Simulation summary

polar orthorhombic (Pca21) ZrO2 with Y on 3.12% of the cation sites and V on 3.12% of the cation sites, stress-free, one quasi-random Zr30YVO64 cell by r2SCAN → mean static k value at fixed strain 28.2, εaa(0) at fixed strain, a being the long axis 22.9, b-axis static k value at fixed strain 30.9, static dielectric constant along the polar c axis at fixed strain 30.7
clean 2×1-reconstructed Si(001) surface, band of the Si-N stretch of NH2 bonded to Si (mixed with the motion of the slab's own bonds; one mode per cell) at the reacting site after the step NH3(g) → NH2* + H* (at the two atoms of one dimer (bare Si and bare Si)), A_cell = 2.4 nm² by r²SCAN+rVV10 (remark: not checked against measurements; this method's intensities are noisy on Si and Ge, and weak ones by twofold or more; the product may have lower forms) → IIR per cell (E ⊥ surface) 13 km/mol
polar dissociation of an isolated Mo(CO)(NH3) molecule to Mo(CO)⁻ and NH3⁺ by electron impact by CCSD(T)//ωB97X-D3(BJ) (remark: not checked against measurements; a ground state's spin is unsure) → Eth (thermochemical, 0 K) 10.29 eV
amorphous InGaZnO4 cooled from the melt at 270 K/ps, Zn atom (bonded to 4 O at 1.88 to 2.04 Å), sample 8, generated by quenching, no defect introduced by r²SCAN with semicore states (remark: such values missed their lab check; a learned potential made the glass) → nuclear quadrupole coupling constant C_Q of ⁶⁷Zn -16.3 MHz